Calculated properties

crystal  case  method  mean length of the stretching bonds [Å]  Cartesian force constant between the bond's two atoms (along the bond) [eV/Å²]
hydroxylated α-cristobalite SiO2(101) (single silanols, 4.9 OH/nm²)  band of the C-H stretch of CH2 bonded to C and N (the higher in wavenumber of 2 such; one mode per cell) at the reacting site before the step O-Hf(NEtMe)(OH)2* + H2O → O-Hf(OH)3* + HNEtMe (earlier: Hf(NEtMe)4 binds at O-H and loses NEtMe as HNEtMe, then H2O replaces the grafted group's NEtMe with OH, releasing HNEtMe (twice)), lateral cell size 1.6 nm²  r2SCAN+rVV10  1.094  29.2